Computed values

## AuBaO2 [P63/mmc], S replacing O, 1 in every 16 substituted
r2SCAN results
D(E) averaged from about 0.4 eV below to about 0.4 eV above EF: 1.117 states/eV per atom

## Fe8MgTa3 [P3m1], neutral Fe vacancy (site 4 of 4), 36-atom host supercell
PBEsol results
remark: doubtful: the cells may be in different spin or electronic states, so their differences needn't come from the stated change
D(E) averaged from about 0.4 eV below to about 0.4 eV above EF: 1.082 states/eV per atom
spin polarization around the Fermi energy: 0.55 %
net μ_spin per cell: 3.787 μB
highest spin moment of any atom: 1.387 μB

## Al4Ni3Pt [I4/mmm]
TASK results
D(E) averaged from about 0.4 eV below to about 0.4 eV above EF: 0.387 states/eV per atom

## Al2CaZn4 [I4/mmm], neutral Ca vacancy, 28-atom host supercell
AM05 results
D(E) averaged from about 0.4 eV below to about 0.4 eV above EF: 0.343 states/eV per atom

## Ag2Al3La2 [C2/m], Si replacing Al (5-fold site), 1 in every 12 substituted
r2SCAN+rVV10 results
D(E) averaged from about 0.4 eV below to about 0.4 eV above EF: 0.557 states/eV per atom

## Au3Co2Hf3 [P-62m], Li replacing Au, 1 in every 9 substituted
PBEsol results
D(E) averaged from about 0.4 eV below to about 0.4 eV above EF: 0.649 states/eV per atom

## B2Co3Lu [P6/mmm], Y replacing Lu, 1 in every 6 substituted
PBEsol results
D(E) averaged from about 0.4 eV below to about 0.4 eV above EF: 0.630 states/eV per atom

## AsSc4Te3 [Cmmm], Al replacing As, 1 in every 4 substituted
BEEF-vdW results
D(E) averaged from about 0.4 eV below to about 0.4 eV above EF: 0.584 states/eV per atom

## ordered Zr1.5Ti1.5Au [Pmm2], neutral Zr vacancy (site 2 of 2), 32-atom host supercell
r2SCAN+D3(BJ)+SOC results
D(E) averaged from about 0.4 eV below to about 0.4 eV above EF: 1.017 states/eV per atom

## Pd4RhSc5 [P4/mmm]
r2SCAN+SOC results
D(E) averaged from about 0.4 eV below to about 0.4 eV above EF: 0.626 states/eV per atom

## F6NbZn [P312], neutral O in an interstitial position, 24-atom host supercell
PBEsol results
D(E) averaged from about 0.4 eV below to about 0.4 eV above EF: 0.585 states/eV per atom

## Ti6C5O [C2/m], neutral Ti vacancy (site 1 of 2), 36-atom cell
HSE06 results
D(E) averaged from about 0.4 eV below to about 0.4 eV above EF: 0.134 states/eV per atom

## B2 CuPd, Mg replacing Pd, with 12.5% magnesium
r2SCAN results
D(E) averaged from about 0.4 eV below to about 0.4 eV above EF: 0.324 states/eV per atom

## Au3SnTa12 [Fm-3]
SG4 results
D(E) averaged from about 0.4 eV below to about 0.4 eV above EF: 0.948 states/eV per atom
mixing enthalpy with respect to Pm-3n Ta3Sn and Pm-3n Ta3Au: 4.941 meV/atom

## AgPt2 [I4/mmm], Pd replacing Pt, 1 in every 18 substituted
r2SCAN+SOC results
D(E) averaged from about 0.4 eV below to about 0.4 eV above EF: 0.853 states/eV per atom

## Co4MnTi [F-43m], neutral antisite Ti on the Mn sublattice, 24-atom host supercell
SOGGA results
D(E) averaged from about 0.4 eV below to about 0.4 eV above EF: 1.220 states/eV per atom
spin polarization around the Fermi energy: -36.17 %
net μ_spin per cell: 24.67 μB
highest spin moment of any atom: 3.271 μB

## GeIrNi2 [P4/mmm], neutral H in an interstitial position, 32-atom host supercell
HSE03 results
D(E) averaged from about 0.4 eV below to about 0.4 eV above EF: 0.478 states/eV per atom

## Au4Ga3InLa2 [P-4m2], neutral La interstitial, 30-atom host supercell
HSE06 results
D(E) averaged from about 0.4 eV below to about 0.4 eV above EF: 0.371 states/eV per atom

## Ba3O6Ti2 [I4/mmm], Cd replacing Ti, 1 in every 6 substituted
r2SCAN+SOC results
remark: doubtful: the average over energy may be far from the value at the Fermi level itself, and can even change the other way
D(E) averaged from about 0.4 eV below to about 0.4 eV above EF: 0.228 states/eV per atom

## S4Se4VW3 [Cm]
GFN1-xTB (tight binding) results
remark: doubtful: it relaxed to a cell whose proportions differ from the given one's by over 8%
D(E) averaged from about 0.4 eV below to about 0.4 eV above EF: 0.408 states/eV per atom

## D022 Al3V, Zr replacing Al (site 2 of 2), with 16.7% zirconium
MN12-SX results
D(E) averaged from about 0.4 eV below to about 0.4 eV above EF: 0.285 states/eV per atom

## SmC3O6H3 [R3m], neutral Li in an interstitial position, 26-atom host supercell
PBEsol results
D(E) averaged from about 0.4 eV below to about 0.4 eV above EF: 0.492 states/eV per atom
spin polarization around the Fermi energy: 100 %
net μ_spin per cell: 11 μB
highest spin moment of any atom: 5.302 μB

## Mg2Pt9Y [P4/mmm]
HSE06 results
D(E) averaged from about 0.4 eV below to about 0.4 eV above EF: 0.607 states/eV per atom

## GaIrSc [Pnma], Ge replacing Ga, 1 in every 8 substituted
HSE06 results
D(E) averaged from about 0.4 eV below to about 0.4 eV above EF: 0.392 states/eV per atom